DFT results

## ZnCuAgGeTe4 [I-4], +1.5% biaxial strain in the (001) plane, other dimensions held
r2SCAN+SOC results
density of states within about 0.2 eV of the Fermi level: 0.073 states/eV per atom

## Al2BiSe [R-3m]
rev-vdW-DF2 results
density of states within about 0.2 eV of the Fermi level: 0.376 states/eV per atom
shear modulus (Hill average): 24.46 GPa
Young's modulus (Hill average): 63.76 GPa
elastic constant C11: 84.58 GPa
elastic constant C12: 37.49 GPa
elastic constant C13: 40.21 GPa

## MgCu2-type Ni2Sc
WC results
density of states within about 0.2 eV of the Fermi level: 0.739 states/eV per atom

## RuTiNbC [P-6m2]
PBEsol results
density of states within about 0.2 eV of the Fermi level: 0.582 states/eV per atom
shear modulus (Hill average): 87.29 GPa
Young's modulus (Hill average): 233.4 GPa
elastic constant C11: 399.9 GPa
elastic constant C12: 148.0 GPa
elastic constant C13: 154.7 GPa

## NbO [Pm-3m], +1% uniaxial strain along [111], other dimensions held
PBEsol results
density of states within about 0.2 eV of the Fermi level: 0.379 states/eV per atom
Drude plasma energy (mean over directions): 5.484 eV
Drude plasma energy (in the basal plane): 5.496 eV
Drude plasma energy (along c): 5.459 eV
resistivity times mean free path, ρλ (mean over directions): 10.29 10⁻¹⁶ Ω m²
resistivity times mean free path, ρλ (in the basal plane): 10.24 10⁻¹⁶ Ω m²

## CoSc2 [I4/mcm], on the lattice of Nb2Co
LDA results
density of states within about 0.2 eV of the Fermi level: 1.257 states/eV per atom

## CaPtAl [P4/nmm]
WC results
density of states within about 0.2 eV of the Fermi level: 0.522 states/eV per atom

## Sn2La [P-3m1], on the lattice of SrSn2
HSE06 results
density of states within about 0.2 eV of the Fermi level: 0.919 states/eV per atom
mean Fermi velocity: 4.979 10⁵ m/s